{"formula": "W3Mo4", "sg": "I4/mmm", "xc": "DFT (r2SCAN)", "plasma energy in r2SCAN [eV]": 7.52, "resistivity at 300 K of a square wire 8 nm wide in r2SCAN [μΩ cm]": 17.4, "phonon-limited resistivity at 77 K by Ziman's formula in r2SCAN [μΩ cm]": 0.75, "Drude lifetime of the electrons at 300 K in r2SCAN [fs]": 13.4, "rise of the phonon-limited resistivity with temperature at 300 K in r2SCAN [% per K]": 0.378, "ratio of the highest to the lowest resistivity by direction in r2SCAN": 1.01}
{"formula": "CaRhCu", "sg": "Imma", "xc": "DFT (r2SCAN)", "plasma energy in r2SCAN [eV]": 3.79, "resistivity at 300 K of a square wire 8 nm wide in r2SCAN [μΩ cm]": 31.8, "phonon-limited resistivity at 77 K by Ziman's formula in r2SCAN [μΩ cm]": 5.41, "Drude lifetime of the electrons at 300 K in r2SCAN [fs]": 11.2, "rise of the phonon-limited resistivity with temperature at 300 K [% per K]": 0.353, "ratio of the highest to the lowest resistivity by direction in r2SCAN": 2.01}
{"formula": "Hf3SnC", "sg": "Cmcm", "xc": "DFT (r2SCAN)", "plasma energy in r2SCAN [eV]": 3.89, "resistivity at 300 K of a square wire 8 nm wide in r2SCAN [μΩ cm]": 24.9, "phonon-limited resistivity at 77 K by Ziman's formula in r2SCAN [μΩ cm]": 4.87, "Drude lifetime of the electrons at 300 K in r2SCAN [fs]": 11.5, "rise of the phonon-limited resistivity with temperature at 300 K in r2SCAN [% per K]": 0.371, "ratio of the highest to the lowest resistivity by direction": 3.69}
{"formula": "La3Au4Si4", "sg": "Immm", "xc": "DFT (r2SCAN)", "plasma energy in r2SCAN [eV]": 2.95, "resistivity at 300 K of a square wire 8 nm wide in r2SCAN [μΩ cm]": 58.2, "phonon-limited resistivity at 77 K by Ziman's formula in r2SCAN [μΩ cm]": 8.95, "Drude lifetime of the electrons at 300 K in r2SCAN [fs]": 10.9, "rise of the phonon-limited resistivity with temperature at 300 K [% per K]": 0.360, "ratio of the highest to the lowest resistivity by direction in r2SCAN": 3.23}
{"formula": "V3CP", "sg": "Cmcm", "xc": "DFT (r2SCAN)", "plasma energy in r2SCAN [eV]": 3.67, "resistivity at 300 K of a square wire 8 nm wide in r2SCAN [μΩ cm]": 41.8, "phonon-limited resistivity at 77 K by Ziman's formula in r2SCAN [μΩ cm]": 4.71, "Drude lifetime of the electrons at 300 K in r2SCAN [fs]": 6.9, "rise of the phonon-limited resistivity with temperature at 300 K in r2SCAN [% per K]": 0.416, "ratio of the highest to the lowest resistivity by direction in r2SCAN": 2.66}
{"formula": "In3SbTe2", "sg": "Immm", "xc": "the bands' velocities (r2SCAN, with PBEsol's spin-orbit correction)", "plasma energy in r2SCAN [eV]": 5.66}
{"formula": "Sc3AgS", "sg": "Pnma", "xc": "DFT (r2SCAN)", "plasma energy in r2SCAN [eV]": 1.96, "resistivity at 300 K of a square wire 8 nm wide in r2SCAN [μΩ cm]": 57.5, "phonon-limited resistivity at 77 K by Ziman's formula in r2SCAN [μΩ cm]": 15.28, "Drude lifetime of the electrons at 300 K in r2SCAN [fs]": 13.3, "rise of the phonon-limited resistivity with temperature at 300 K in r2SCAN [% per K]": 0.364, "ratio of the highest to the lowest resistivity by direction in r2SCAN": 7.97}
{"formula": "CaOsSi2", "sg": "P21/m", "xc": "the bands' velocities (r2SCAN, with PBEsol's spin-orbit correction)", "plasma energy in r2SCAN [eV]": 3.76}